Computed values

[r²SCAN] NbPd2Al3 (No. 123): mean Bader effective charge QB of Nb = 0.05 e, mean Bader effective charge QB of Pd = -1.87 e, mean Bader effective charge QB of Al = 1.23 e
[r²SCAN] Hf6GaAs2 (No. 189): mean Bader effective charge QB of Hf = 0.93 e, mean Bader effective charge QB of Ga = -1.80 e, mean Bader effective charge QB of As = -1.89 e
[r²SCAN] Pd2BiTe (No. 57): mean Bader effective charge QB of Pd = -0.27 e, mean Bader effective charge QB of Bi = 0.48 e, mean Bader effective charge QB of Te = 0.06 e
[r²SCAN] BaTa2As2 (No. 139): mean Bader effective charge QB of Ba = 1.32 e, mean Bader effective charge QB of Ta = 0.76 e, mean Bader effective charge QB of As = -1.42 e
[r²SCAN] TiZn13 (No. 12): mean Bader effective charge QB of Ti = 1.16 e, mean Bader effective charge QB of Zn = -0.09 e
[r²SCAN] Ta3NbGa2B2 (No. 156): mean Bader effective charge QB of Ta = 1.25 e, mean Bader effective charge QB of Nb = 1.17 e, mean Bader effective charge QB of Ga = -0.71 e, mean Bader effective charge QB of B = -1.76 e
[r²SCAN] La2AuAs2O (No. 12): mean Bader effective charge QB of La = 1.84 e, mean Bader effective charge QB of Au = -0.58 e, mean Bader effective charge QB of As = -0.88 e, mean Bader effective charge QB of O = -1.36 e
[r²SCAN] Sr2PdO3 (No. 71): mean Bader effective charge QB of Sr = 1.57 e, mean Bader effective charge QB of Pd = 0.73 e, mean Bader effective charge QB of O = -1.29 e
[r²SCAN] CsKSeO3 (No. 164): mean Bader effective charge QB of Cs = 0.86 e, mean Bader effective charge QB of K = 0.87 e, mean Bader effective charge QB of Se = 1.92 e, mean Bader effective charge QB of O = -1.22 e
[r²SCAN] Hf6PdGe2 (No. 189): mean Bader effective charge QB of Hf = 1.00 e, mean Bader effective charge QB of Pd = -2.25 e, mean Bader effective charge QB of Ge = -1.86 e
[r²SCAN] TiCoGa5 (P4/mmm): mean Bader effective charge QB of Ti = 1.23 e, mean Bader effective charge QB of Co = -0.57 e, mean Bader effective charge QB of Ga = -0.13 e
[r²SCAN] BaAgIn2Ga (No. 107): mean Bader effective charge QB of Ba = 1.25 e, mean Bader effective charge QB of Ag = -0.66 e, mean Bader effective charge QB of In = -0.06 e, mean Bader effective charge QB of Ga = -0.47 e